DD-r²SCAN gives Ge on La's site in hexagonal La2O3 (P-3m1) (net spin 1 μB at charge -2 and 0 μB at charge -3) (remark: one charge is never the lowest (negative U); it has rearranged away from the named sites; the host also self-traps holes; such values missed their lab check) a PL FWHM (0 K, hole capture, initial charge -3) of 0.41 eV. DD-r²SCAN predicts that a defect pair of Sn replacing Si and Al replacing Si in α-quartz silica (μ_tot(q = -1) = 0 μB, μ_tot(q = -2) = 1 μB) (remark: the same atoms are lower as another defect; the pair isn't bound at some charges; such values missed their lab check) has a PL FWHM (0 K, hole capture, initial charge -2) of 0.67 eV. HSE06 predicts that a defect pair of a vacancy on the Ga sublattice and Si replacing Ga in α-gallium nitride (μ_tot(q = -1) = 1 μB, μ_tot(q = -2) = 0 μB) (remark: such values missed their lab check) has an emission linewidth at 0 K for electron capture by the -1 charge state of 0.43 eV and a PL FWHM (0 K, hole capture, initial charge -2) of 0.34 eV. HISS predicts that a defect pair of a native C interstitial and a native C interstitial in 4H-silicon carbide (μ_tot(q = +1) = 1 μB, μ_tot(q = 0) = 0 μB) (remark: such values missed their lab check) has an emission linewidth at 0 K for electron capture by the +1 charge state of 0.55 eV. HSE06 gives In on the P site in zinc-blende indium phosphide (F4̄3m) (μ_tot(q = +2) = 2 μB, μ_tot(q = +1) = 3 μB) (remark: the spin is unsure; such values missed their lab check) an emission linewidth at 0 K for electron capture by the +2 charge state of 0.21 eV. HISS predicts that B on Si's site next to a vacancy of Si in zinc-blende SiGe (F-43m) (an ordered alloy, net spin 1 μB at charge 0 and 2 μB at charge -1) (remark: the spin is unsure; such values missed their lab check) has an emission linewidth at 0 K for electron capture by the 0 charge state of 0.10 eV and a PL FWHM (0 K, hole capture, initial charge -1) of 0.10 eV. HSE06 predicts that a defect pair of C replacing Si and C replacing Si in beta-silicon nitride (P6₃/m) (spin state with total moment 1 μB for defect charge -1 and 0 μB for defect charge -2, metastable form of the defect at charge -2) (remark: one charge is never the lowest (negative U); such values missed their lab check) has a PL FWHM (0 K, hole capture, initial charge -2) of 0.71 eV. DD-r²SCAN predicts that Tc replacing Al in wurtzite aluminum nitride (μ_tot(q = -1) = 5 μB, μ_tot(q = -2) = 4 μB) (remark: such values missed their lab check) has a PL FWHM (0 K, hole capture, initial charge -2) of 0.48 eV. HISS gives As replacing Al in α-alumina (R3̄c) (μ_tot(q = +2) = 0 μB, μ_tot(q = +1) = 1 μB) (remark: one charge is never the lowest (negative U); such values missed their lab check) an emission linewidth at 0 K for electron capture by the +2 charge state of 1.02 eV and a PL FWHM (0 K, hole capture, initial charge +1) of 0.90 eV. r²SCAN gives interstitial H in zinc-blende GaP (F-43m) (net spin 0 μB at charge +1 and 1 μB at charge 0, in a metastable form at charge 0) (remark: one charge is never the lowest (negative U); such values missed their lab check) an emission linewidth at 0 K for electron capture by the +1 charge state of 0.11 eV and a PL FWHM (0 K, hole capture, initial charge 0) of 0.22 eV. DD-r²SCAN gives a vacancy of O next to a vacancy of O in monoclinic HfO2 (P21/c) (on the O site with 4 Hf neighbours at a mean 2.20 Å and the O site with 4 Hf neighbours at a mean 2.20 Å, net spin 0 μB at charge 0 and 1 μB at charge -1, in a metastable form at charge 0) (remark: the host also self-traps holes; such values missed their lab check) a PL FWHM (0 K, hole capture, initial charge -1) of 0.44 eV. HISS predicts that Ta on Hf's site in HfZrO4 (Pc) (net spin 2 μB at charge -1 and 1 μB at charge -2) (remark: one charge is never the lowest (negative U); the host also self-traps holes; such values missed their lab check) has a PL FWHM (0 K, hole capture, initial charge -2) of 0.47 eV. HISS gives a defect pair of a substitutional Sn atom and a substitutional N atom in diamond-cubic germanium (Fd3̄m) (μ_tot(q = +1) = 0 μB, μ_tot(q = 0) = 1 μB) (remark: such values missed their lab check) an emission linewidth at 0 K for electron capture by the +1 charge state of 0.06 eV and a PL FWHM (0 K, hole capture, initial charge 0) of 0.06 eV. HISS gives N replacing O in anatase titanium dioxide (spin state with total moment 0 μB for defect charge +1 and 1 μB for defect charge 0, metastable form of the defect at charge +1) (remark: one charge is never the lowest (negative U); a lower electronic state was found; such values missed their lab check) an emission linewidth at 0 K for electron capture by the +1 charge state of 0.63 eV. r²SCAN gives a vacancy on the O sublattice in rock-salt magnesium oxide (μ_tot(q = +1) = 1 μB, μ_tot(q = 0) = 0 μB) (remark: such values missed their lab check) an emission linewidth at 0 K for electron capture by the +1 charge state of 0.67 eV and a PL FWHM (0 K, hole capture, initial charge 0) of 0.69 eV. HISS gives a defect pair of a substitutional Mg atom and a substitutional Ge atom in diamond (carbon) (μ_tot(q = -1) = 1 μB, μ_tot(q = -2) = 0 μB) (remark: it has rearranged away from the named sites; the pair isn't bound at some charges; such values missed their lab check) a PL FWHM (0 K, hole capture, initial charge -2) of 0.35 eV. HSE06 predicts that Cu replacing Hf in zircon-type hafnium silicate (μ_tot(q = -1) = 2 μB, μ_tot(q = -2) = 1 μB) (remark: such values missed their lab check) has an emission linewidth at 0 K for electron capture by the -1 charge state of 0.55 eV. DD-r²SCAN predicts that Pb replacing Zn in zinc-blende ZnS (F4̄3m) (μ_tot(q = +2) = 0 μB, μ_tot(q = +1) = 1 μB) (remark: such values missed their lab check) has an emission linewidth at 0 K for electron capture by the +2 charge state of 0.36 eV. DD-r²SCAN predicts that Ge on Si's site next to interstitial N in diamond cubic Si (Fd-3m) (net spin 1 μB at charge 0 and 0 μB at charge -1, in a metastable form at charge 0) (remark: such values missed their lab check) has an emission linewidth at 0 K for electron capture by the 0 charge state of 0.10 eV and a PL FWHM (0 K, hole capture, initial charge -1) of 0.07 eV. HSE06 gives N replacing Se in 2H-tungsten diselenide (μ_tot(q = 0) = 1 μB, μ_tot(q = -1) = 0 μB) (remark: such values missed their lab check) an emission linewidth at 0 K for electron capture by the 0 charge state of 0.06 eV and a PL FWHM (0 K, hole capture, initial charge -1) of 0.05 eV. HSE06 predicts that a defect pair of Sn replacing Ga and N replacing O in InGaZnO₄ (IGZO) (P2/m) (cation-ordered cell, O site with 2 Ga + 2 Zn neighbours and average bond length 2.03 Å, M = 1 μB at charge +3, M = 0 μB at charge +2) (remark: one charge is never the lowest (negative U); the pair isn't bound at some charges; such values missed their lab check) has an emission linewidth at 0 K for electron capture by the +3 charge state of 0.54 eV. DD-r²SCAN predicts that Hf on Ga's site next to a vacancy of O in beta-Ga2O3 (C2/m) (on the Ga site with 6 O neighbours at a mean 2.00 Å and the O site with 3 Ga neighbours at a mean 1.87 Å, net spin 1 μB at charge +2 and 0 μB at charge +1, in a metastable form at charge +2) (remark: one charge is never the lowest (negative U); the pair isn't bound at some charges; the host also self-traps holes; such values missed their lab check) has a PL FWHM (0 K, hole capture, initial charge +1) of 0.52 eV. HSE06 gives Mg replacing Ge in quartz-type germanium dioxide (net moment 4 μB in the +2 state and 3 μB in the +1 state, metastable atomic configuration in the +2 and +1 states) (remark: the same atoms are lower as another defect; such values missed their lab check) an emission linewidth at 0 K for electron capture by the +2 charge state of 0.44 eV. r²SCAN predicts that a vacancy on the Al sublattice in zinc-blende aluminum arsenide (F4̄3m) (μ_tot(q = -1) = 2 μB, μ_tot(q = -2) = 1 μB) (remark: the spin is unsure; such values missed their lab check) has an emission linewidth at 0 K for electron capture by the -1 charge state of 0.12 eV and a PL FWHM (0 K, hole capture, initial charge -2) of 0.11 eV.